Within r2SCAN+rVV10, Ag2ZrTe3 (C2/m) is found to have an electrons per atom (filled shells, Te 5p) of 4.5 and a band centre from the valence band top (filled shells, Te 5p) of -2.71 eV.

Within r2SCAN+rVV10, Cs3RuBr7 (P4/mbm) is found to have an electrons per atom (filled shells, Cs 5p) of 6.0, a band centre from the valence band top (filled shells, Cs 5p) of -7.17 eV, an electrons per atom (filled shells, Ru 4d) of 6.5, a band centre from the valence band top (filled shells, Ru 4d) of -3.15 eV, an electrons per atom (filled shells, Br 4p) of 5.5 and a band centre from the valence band top (filled shells, Br 4p) of -1.88 eV.

Sr6AlSb2 (P-62m) was studied in r2SCAN+rVV10, where its electrons per atom (filled shells, Al 3p) equals 3.7, its band centre from the Fermi level (filled shells, Al 3p) equals -1.04 eV, its electrons per atom (filled shells, Sb 5s) equals 1.8, its band centre from the Fermi level (filled shells, Sb 5s) equals -9.33 eV, its electrons per atom (filled shells, Sb 5p) equals 4.9 and its band centre from the Fermi level (filled shells, Sb 5p) equals -2.54 eV.

KRh(SO4)2 (C2/m) was studied in r²SCAN, where its electrons per atom (filled shells, K 3p) equals 6.0, its band centre from the valence band top (filled shells, K 3p) equals -11.85 eV, its electrons per atom (filled shells, Rh 4d) equals 7.3, its band centre from the valence band top (filled shells, Rh 4d) equals -2.14 eV, its electrons per atom (filled shells, S 3p) equals 1.2 and its band centre from the valence band top (filled shells, S 3p) equals -7.43 eV.

Within r²SCAN, BaSnV2O8 (P-3) is found to have an electrons per atom (filled shells, Ba 5p) of 5.9, a band centre from the valence band top (filled shells, Ba 5p) of -10.10 eV, an electrons per atom (filled shells, Sn 5s) of 0.5, a band centre from the valence band top (filled shells, Sn 5s) of -6.32 eV, an electrons per atom (filled shells, Sn 5p) of 0.8 and a band centre from the valence band top (filled shells, Sn 5p) of -3.98 eV.

Rb2CoV2O7 (P-42_1m) was studied in r2SCAN+U, where its electrons per atom (filled shells, Rb 4p) equals 6.0, its band centre from the valence band top (filled shells, Rb 4p) equals -9.26 eV, its electrons per atom (filled shells, Co 3d) equals 7.1, its band centre from the valence band top (filled shells, Co 3d) equals -2.61 eV, its electrons per atom (filled shells, V 3d) equals 2.9 and its band centre from the valence band top (filled shells, V 3d) equals -3.81 eV.

Within r²SCAN, TiSnS2 (P63/mmc) is found to have an electrons per atom (filled shells, Ti 3d) of 2.8, a band centre from the Fermi level (filled shells, Ti 3d) of -2.74 eV, an electrons per atom (filled shells, Sn 5s) of 1.7, a band centre from the Fermi level (filled shells, Sn 5s) of -6.51 eV, an electrons per atom (filled shells, Sn 5p) of 2.1 and an electrons per atom (filled shells, S 3p) of 4.6.

Within r2SCAN+U, Bi2FeHfO6 (P2_1/c) is found to have an electrons per atom (filled shells, Bi 6s) of 1.8, a band centre from the valence band top (filled shells, Bi 6s) of -8.99 eV, an electrons per atom (filled shells, Bi 6p) of 1.3, a band centre from the valence band top (filled shells, Bi 6p) of -4.76 eV, an electrons per atom (filled shells, Fe 3d) of 6.2 and a band centre from the valence band top (filled shells, Fe 3d) of -3.30 eV.

Ra2SiPo2S2 (P2_1/m) was studied in r2SCAN+rVV10, where its electrons per atom (filled shells, Si 3p) equals 2.4, its electrons per atom (filled shells, Po 6p) equals 4.8, its band centre from the valence band top (filled shells, Po 6p) equals -1.48 eV, its electrons per atom (filled shells, S 3p) equals 5.0 and its band centre from the valence band top (filled shells, S 3p) equals -2.77 eV.

Sc2CuZn2 (C2/m) was studied in r²SCAN, where its electrons per atom (filled shells, Sc 3d) equals 2.0, its band centre from the Fermi level (filled shells, Sc 3d) equals -1.58 eV, its electrons per atom (filled shells, Cu 3d) equals 9.7, its band centre from the Fermi level (filled shells, Cu 3d) equals -3.51 eV, its electrons per atom (filled shells, Zn 3d) equals 9.9 and its band centre from the Fermi level (filled shells, Zn 3d) equals -7.37 eV.

VIrPtZn (P4mm) was studied in r²SCAN, where its electrons per atom (filled shells, Zn 3d) equals 10 and its band centre from the Fermi level (filled shells, Zn 3d) equals -7.45 eV.

Within r2SCAN+rVV10, Y8AgGe3Te4 (R-3m) is found to have an electrons per atom (filled shells, Ge 4p) of 3.3, a band centre from the Fermi level (filled shells, Ge 4p) of -1.67 eV, an electrons per atom (filled shells, Te 5s) of 1.6, a band centre from the Fermi level (filled shells, Te 5s) of -12.13 eV, an electrons per atom (filled shells, Te 5p) of 4.5 and a band centre from the Fermi level (filled shells, Te 5p) of -3.79 eV.

Within r²SCAN, ThTc4Ge2 (Cmmm) is found to have an electrons per atom (filled shells, Th 6d) of 2.7, a band centre from the Fermi level (filled shells, Th 6d) of -2.74 eV, an electrons per atom (filled shells, Th 5f) of 0.5, a band centre from the Fermi level (filled shells, Th 5f) of -1.62 eV, an electrons per atom (filled shells, Tc 4d) of 6.1 and a band centre from the Fermi level (filled shells, Tc 4d) of -2.65 eV.

Within r²SCAN, CoNi2 (Pnma) is found to have an electrons per atom (filled shells, Co 3d) of 7.7, a band centre from the Fermi level (filled shells, Co 3d) of -3.02 eV, an electrons per atom (filled shells, Ni 3d) of 8.8 and a band centre from the Fermi level (filled shells, Ni 3d) of -2.43 eV.

Sr2BiGaO6 (I4/m) was studied in r²SCAN, where its electrons per atom (filled shells, Ga 4p) equals 0.7, its band centre from the valence band top (filled shells, Ga 4p) equals -3.41 eV, its electrons per atom (filled shells, O 2p) equals 5.1 and its band centre from the valence band top (filled shells, O 2p) equals -1.64 eV.

Within r²SCAN, MnSi4P4 (P1) is found to have an electrons per atom (filled shells, Mn 3d) of 6.0, a band centre from the Fermi level (filled shells, Mn 3d) of -1.99 eV, an electrons per atom (filled shells, Si 3p) of 2.6, an electrons per atom (filled shells, P 3p) of 3.6 and a band centre from the Fermi level (filled shells, P 3p) of -4.57 eV.

Sc7Sn3C2 (Cmmm) was studied in r²SCAN, where its electrons per atom (filled shells, Sc 3d) equals 1.8, its band centre from the Fermi level (filled shells, Sc 3d) equals -2.35 eV, its electrons per atom (filled shells, Sn 5s) equals 1.4, its band centre from the Fermi level (filled shells, Sn 5s) equals -7.95 eV, its electrons per atom (filled shells, Sn 5p) equals 3.3 and its band centre from the Fermi level (filled shells, Sn 5p) equals -2.67 eV.

Within r²SCAN, AgAsO4 (C2/c) is found to have an electrons per atom (filled shells, O 2p) of 4.9 and a band centre from the valence band top (filled shells, O 2p) of -2.45 eV.

Sc12ZnAl3 (P4/mmm) was studied in r²SCAN, where its electrons per atom (filled shells, Sc 3d) equals 1.9, its band centre from the Fermi level (filled shells, Sc 3d) equals -1.05 eV, its electrons per atom (filled shells, Zn 3d) equals 9.9, its band centre from the Fermi level (filled shells, Zn 3d) equals -6.72 eV, its electrons per atom (filled shells, Al 3p) equals 2.8 and its band centre from the Fermi level (filled shells, Al 3p) equals -1.82 eV.

Sr3CuAg2 (Pnma) was studied in r²SCAN, where its electrons per atom (filled shells, Cu 3d) equals 9.9, its band centre from the Fermi level (filled shells, Cu 3d) equals -2.81 eV, its electrons per atom (filled shells, Ag 4d) equals 9.9 and its band centre from the Fermi level (filled shells, Ag 4d) equals -5.07 eV.

LaTeCl (P4/nmm) was studied in r2SCAN+rVV10, where its electrons per atom (filled shells, La 5d) equals 1.7, its electrons per atom (filled shells, La 4f) equals 0.2, its band centre from the valence band top (filled shells, La 4f) equals -1.93 eV, its electrons per atom (filled shells, Te 5s) equals 1.7, its band centre from the valence band top (filled shells, Te 5s) equals -10.11 eV and its electrons per atom (filled shells, Te 5p) equals 4.5.

Within r²SCAN, MnInCr4Se8 (F-43m) is found to have an electrons per atom (filled shells, Mn 3d) of 5.3, a band centre from the Fermi level (filled shells, Mn 3d) of -4.24 eV, an electrons per atom (filled shells, In 5s) of 1.1, a band centre from the Fermi level (filled shells, In 5s) of -7.08 eV, an electrons per atom (filled shells, In 5p) of 1.5 and an electrons per atom (filled shells, Cr 3d) of 4.7.

Within r²SCAN, Ba3SrPt2O9 (P-3m1) is found to have an electrons per atom (filled shells, Ba 5p) of 5.9, a band centre from the Fermi level (filled shells, Ba 5p) of -11.47 eV, an electrons per atom (filled shells, Pt 5d) of 7.3, a band centre from the Fermi level (filled shells, Pt 5d) of -4.70 eV, an electrons per atom (filled shells, O 2p) of 5.1 and a band centre from the Fermi level (filled shells, O 2p) of -2.69 eV.

Within r²SCAN, EuCoOSe (P6_3mc) is found to have an electrons per atom (filled shells, O 2p) of 4.9, a band centre from the Fermi level (filled shells, O 2p) of -4.63 eV, an electrons per atom (filled shells, Se 4p) of 4.8 and a band centre from the Fermi level (filled shells, Se 4p) of -4.11 eV.